amorphous In-Ga-Zn oxide (In:Ga:Zn = 1:3:2), O atom (bonded to 2 Ga and 1 Zn; 2.83 Å from the defect) at an O vacancy holding two H (charge +2; as one H on metal and a hydroxyl; the missing O was bonded to 1 Ga and 3 Zn; nearest metals Zn at 1.8 Å, Zn at 1.9 Å, Ga at 2.2 Å, Zn at 2.9 Å and Ga at 3.3 Å) by LAK on r2SCAN geometries (remark: such values missed their lab check; a learned potential made the glass) -> quadrupole coupling C_Q of ¹⁷O 5.24 MHz
amorphous oxide with a metal composition of In:Ga:Zn = 1:4:1, O atom (bonded to 3 Ga at 1.87 to 2.14 Å), sample 6, generated by quenching, no defect introduced by HSE06 on r2SCAN geometries (remark: such values missed their lab check; a learned potential made the glass) -> quadrupole coupling C_Q of ¹⁷O 6.58 MHz
indium zinc oxide (amorphous, 1 In per 2 Zn), O atom (bonded to 2 In and 2 Zn; to 1 In and 3 Zn without the defect; 2.48 Å from the defect) at an O vacancy (charge 0; the missing O was bonded to 1 In and 3 Zn; nearest metals Zn at 1.7 Å, Zn at 1.8 Å, In at 2.2 Å, Zn at 2.7 Å and In at 3.0 Å) by HSE06 on r2SCAN geometries (remark: such values missed their lab check; a learned potential made the glass; it may ionize in a larger cell; includes a lasting rearrangement of the glass) -> quadrupole coupling C_Q of ¹⁷O -1.15 MHz
gallium zinc oxide (amorphous, 2 Ga per 1 Zn), O atom (neighbours Ga at 1.83 Å (which has 4 O), Ga at 1.87 Å (4 O), Zn at 1.94 Å (3 O); 2.61 Å from the defect) at interstitial H (charge -1; as H on metal; nearest metals Zn at 1.6 Å, Zn at 1.7 Å, Zn at 2.8 Å, Ga at 3.0 Å and Zn at 3.1 Å) by DFT (r2SCAN) (remark: such values missed their lab check; a learned potential made the glass; usually not the lowest form at this charge) -> quadrupole coupling C_Q of ¹⁷O 5.21 MHz, field-gradient asymmetry η 0.21
indium zinc oxide (amorphous, 5 In per 1 Zn), O atom (bonded to 3 In and 1 Zn at 2.12 to 2.32 Å), sample 7, generated by quenching, no defect introduced by DFT (r2SCAN) (remark: such values missed their lab check; a learned potential made the glass) -> quadrupole coupling C_Q of ¹⁷O 3.67 MHz, field-gradient asymmetry η 0.33
indium zinc oxide (amorphous, 1 In per 3 Zn), O atom (bonded to 1 In and 3 Zn; 3.58 Å from the defect) at interstitial H (charge -1; as a hydroxyl; nearest metals Zn at 2.5 Å, In at 2.5 Å, Zn at 2.6 Å, In at 2.7 Å and Zn at 2.7 Å) by LAK on r2SCAN geometries (remark: such values missed their lab check; a learned potential made the glass; it may ionize in a larger cell; metals trap two of the electrons, and in HSE06 such forms are almost never as stable as charge +1) -> quadrupole coupling C_Q of ¹⁷O -1.92 MHz
indium gallium oxide (amorphous, 1 In per 5 Ga), O atom (bonded to 3 Ga at 1.85 to 1.87 Å), sample 4, generated by quenching, no defect introduced by HSE06 on r2SCAN geometries (remark: such values missed their lab check; a learned potential made the glass) -> quadrupole coupling C_Q of ¹⁷O 5.21 MHz
amorphous Ga-Zn oxide (Ga:Zn = 5:1), O atom (bonded to 3 Ga; to 2 Ga without the defect; 3.46 Å from the defect) at an O vacancy holding two H (charge 0; as two H on metals; the missing O was bonded to 3 Ga; nearest metals Ga at 1.9 Å, Ga at 2.1 Å, Ga at 2.6 Å, Ga at 3.0 Å and Ga at 3.4 Å) by DFT (r2SCAN) (remark: such values missed their lab check; a learned potential made the glass) -> quadrupole coupling C_Q of ¹⁷O 5.13 MHz, field-gradient asymmetry η 0.62
amorphous oxide with a metal composition of In:Ga:Zn = 1:2:1, O atom (bonded to 2 In, 1 Ga and 1 Zn; 3.79 Å from the defect) at interstitial H (charge -1; as a hydroxyl; nearest metals In at 2.7 Å, In at 2.9 Å, Ga at 3.1 Å, Ga at 3.2 Å and In at 3.2 Å) by HSE06 on r2SCAN geometries (remark: such values missed their lab check; a learned potential made the glass; metals trap two of the electrons, and in HSE06 such forms are almost never as stable as charge +1; includes a lasting rearrangement of the glass) -> quadrupole coupling C_Q of ¹⁷O -0.67 MHz
amorphous In-Zn oxide (In:Zn = 1:1), O atom (bonded to 3 In; to 3 In and 1 Zn without the defect; 2.84 Å from the defect) at an O vacancy (charge +2; the missing O was bonded to 2 In and 2 Zn; nearest metals In at 2.1 Å, In at 2.2 Å, Zn at 2.4 Å, Zn at 2.7 Å and Zn at 3.3 Å) by HSE06 on r2SCAN geometries (remark: such values missed their lab check; a learned potential made the glass; the sign means little, as η is near 1) -> quadrupole coupling C_Q of ¹⁷O 2.50 MHz
amorphous oxide with a metal composition of In:Ga:Zn = 2:3:1, O atom (bonded to 1 In and 2 Ga at 1.85 to 2.08 Å), sample 3, generated by quenching, no defect introduced by HSE06 on r2SCAN geometries (remark: such values missed their lab check; a learned potential made the glass) -> quadrupole coupling C_Q of ¹⁷O 4.84 MHz
amorphous In-Ga-Zn oxide (In:Ga:Zn = 3:2:1), O atom (bonded to 3 In and 1 Zn at 2.11 to 2.32 Å), defect-free, quenched sample 3 by HSE06 on r2SCAN geometries (remark: such values missed their lab check; a learned potential made the glass) -> quadrupole coupling C_Q of ¹⁷O -3.38 MHz
amorphous Ga2O3, O atom (bonded to 3 Ga; 3.64 Å from the defect) at interstitial H (charge -1; as H on metal; nearest metals Ga at 1.5 Å, Ga at 2.4 Å, Ga at 3.1 Å, Ga at 3.2 Å and Ga at 3.3 Å) by HSE06 on r2SCAN geometries (remark: such values missed their lab check; a learned potential made the glass; usually not the lowest form at this charge; the sign means little, as η is near 1) -> quadrupole coupling C_Q of ¹⁷O -4.86 MHz
amorphous In-Zn oxide (In:Zn = 2:1), O atom (bonded to 1 In and 3 Zn; 2.57 Å from the defect) at interstitial H (charge +1; as a hydroxyl; nearest metals Zn at 2.4 Å, Zn at 2.6 Å, In at 2.7 Å, In at 2.9 Å and In at 2.9 Å) by DFT (r2SCAN) (remark: such values missed their lab check; a learned potential made the glass) -> quadrupole coupling C_Q of ¹⁷O -2.98 MHz, field-gradient asymmetry η 0.69
amorphous oxide with a metal composition of In:Ga:Zn = 2:1:3, O atom (neighbours Zn at 1.99 Å (which has 4 O), Zn at 2.00 Å (4 O), In at 2.33 Å (6 O), In at 2.42 Å (6 O), In at 2.58 Å (6 O); 2.69 Å from the defect) at an O vacancy holding one H (charge -1; as H on metal; the missing O was bonded to 1 In and 3 Zn; nearest metals Zn at 2.0 Å, Zn at 2.2 Å, In at 2.2 Å, Zn at 2.4 Å and Zn at 3.2 Å) by LAK on r2SCAN geometries (remark: such values missed their lab check; a learned potential made the glass; it may ionize in a larger cell; metals trap two of the electrons, and in HSE06 such forms are almost never as stable as charge +1; the sign means little, as η is near 1) -> quadrupole coupling C_Q of ¹⁷O 1.84 MHz, field-gradient asymmetry η 0.90
amorphous oxide with a metal composition of In:Ga:Zn = 10:1:1, O atom (bonded to 3 In and 1 Ga at 1.85 to 2.40 Å), sample 6, generated by quenching, no defect introduced by HSE06 on r2SCAN geometries (remark: such values missed their lab check; a learned potential made the glass) -> quadrupole coupling C_Q of ¹⁷O -2.86 MHz